First-principles data

We ran HSE on cubic FeCo₂Ga (space group #225) and found that its mean density of states in a window of roughly ±0.2 eV centred on E_F is 0.648 states/eV per atom, its degree of spin polarisation around E_F is -63.32 % and its maximum site-projected spin moment is 3.255 Bohr magnetons.

We ran GGA-PBEsol on monoclinic Mg₆SSe₂Te₃ (space group #6) and found that its average high-frequency dielectric constant is 5.232 and its static refractive index n(0) averaged over directions is 2.287.

When monoclinic Cu₂SnSTeSe (space group #4) is calculated with r2SCAN+SOC, the computed band gap is 0.00 eV.

When rhombohedral ordered Mg₁.₅Zn₀.₅SiO₄ (space group #166) is calculated with v2-sregTM (remark: doubtful), the hole effective mass (harmonic mean over directions) is 1.400 m_e.

When orthorhombic YNaSTe (space group #65) is calculated with HSE, the hole effective mass (harmonic mean over directions) is 0.328 m_e.

When AgCuCdGeS4 (space group I-4) is calculated with GGA-PBEsol, the bulk modulus B_0 is 73 GPa.

When monoclinic ZnCdInPN₄ (space group #7) is calculated with HSE, the computed band gap is 2.06 eV.

When tetragonal LiNa₂AgI₄ (space group #121) is calculated with HSE (remark: doubtful: it includes the strain energy of another functional's geometry), the alloy formation enthalpy from the I-42m parent compounds LiAg₃I₄ and LiNa₃I₄ is 5.078 meV per atom.

When tetragonal Ti₂As (space group #139) is calculated with HSE, the minimum optical phonon frequency ω_min at the Γ point (imaginary modes negative) is 111.9 cm^-1.

When Mg5S3Se2 (space group I-4m2) is calculated with rMS-RPBEl (remark: doubtful), the hole effective mass (harmonic mean over directions) is 1.243 m_e.

When Mg2ZnCd2S5 (space group Imm2) is calculated with LDA (remark: doubtful: it includes the strain energy of another functional's geometry), the alloy formation enthalpy from the Imm2 parent compounds Mg₂Zn₃S₅ and Mg₂Cd₃S₅ is 1.702 meV per atom.

We ran optPBE-vdW on rhombohedral Rb₃LuCl₆ (space group #148) (remark: without LO-TO splitting) and found that its ω_max(Γ) is 270 cm^-1.

When D019 WCo₃ (uniaxial [0001] strain of -3%) is calculated with LDA, the net spin moment is 0.00 μ_B/atom.

When Lu2Ni2Te (space group P-6m2) is calculated with r²SCAN (remark: without LO-TO splitting), the ω_max(Γ) is 250 cm^-1.

When orthorhombic ordered SnS₀.₂₅Se₀.₅Te₀.₂₅ (space group #65) (with the lattice vectors of Pb₄SSe₂Te) is calculated with SevenNet-0 (machine-learned potential) (remark: without LO-TO splitting), the ω_max(Γ) is 143 cm^-1.

We ran r²SCAN on hexagonal SrCuSi (space group #187) and found that its crystallographic density D_x is 4.390 g/cm3, its average distance from each atom to its closest neighbor is 2.680 Å, its a is 4.079 Å, its lattice parameter c is 4.705 Å and its Cu-site bond length averaged over the 3 nearest neighbours is 2.355 Å.

We ran GGA-PBEsol on MgPb3Se3Te (space group R3m) and found that its E_f is -0.52 eV per atom.

When trigonal InGa₅Sb₃As₃ (space group #156) is calculated with r²SCAN, the minimum optical phonon frequency ω_min at the Γ point (imaginary modes negative) is 30.46 cm^-1, the κ_l,avg (300 K) is 15.94 W/(m·K), the κ_L (⊥ c, 300 K) is 18.25 W/(m·K) and the orientation-averaged phonon thermal conductivity at 300 K for isotopically pure material is 16.18 W/(m·K).

We ran r2SCAN+rVV10 on trigonal TaWS₃Te (space group #156) and found that its average volume per atom is 20.4 Å3/atom.

When trigonal ZrNiAgAl (space group #164) is calculated with PBEsol+DMFT, the max. long-lived d moment (PM state) is 0.063 Bohr magnetons, the maximum instantaneous local moment of a d shell is 1.029 Bohr magnetons and the ratio of the quasiparticle effective mass to the band mass is 1.095.

When CeAu2In (space group Fm-3m) is calculated with PBEsol+SOC (remark: doubtful: the average over energy may be far from the value at the Fermi level itself, and can even change the other way), the mean density of states in a window of roughly ±0.2 eV centred on E_F is 1.589 states/eV per atom.

We ran GGA-PBEsol on cubic PdNiIn₂ (space group #225) (remark: without LO-TO splitting) and found that its ω_max(Γ) is 160 cm^-1.

We ran LDA on monoclinic PbCdSn₂S₄ (space group #10) and found that its E_f is -0.52 eV per atom.

We ran PBEsol+DMFT on L21 TiNi₂Sn and found that its max. long-lived d moment (PM state) is 0.115 Bohr magnetons, its maximum instantaneous local moment of a d shell is 1.621 Bohr magnetons and its ratio of the quasiparticle effective mass to the band mass is 1.287.